Simulation summary

At the transition-state theory on r²SCAN+rVV10 (no better than guessing on published processes) level, the initial uptake of HfCl4 after the inhibitor bis(dimethylamino)dimethylsilane (100 Pa; a layer with a one-molecule gap in each cell wherever it stays) on bare Ru(0001) as against amorphous HfO₂ with 6.7 × 10¹⁴ OH/cm² (precursor pressure of 10 Pa) (remark: this method missed its lab check on sticking probabilities; first steps on ideal surfaces, not a film's selectivity; one patch of a glass that a learned potential made; this approach missed its lab check on selectivity; uptake on HfO2 may be too high; uptake on Ru(0001) may be too high) shows an orders of magnitude by which uptake on Ru(0001) is faster than on HfO₂ at 150 °C of 0.0, an orders of magnitude by which uptake on Ru(0001) is faster than on HfO₂ at 250 °C of 0.0 and an orders of magnitude by which uptake on Ru(0001) is faster than on HfO₂ at 350 °C of 0.0.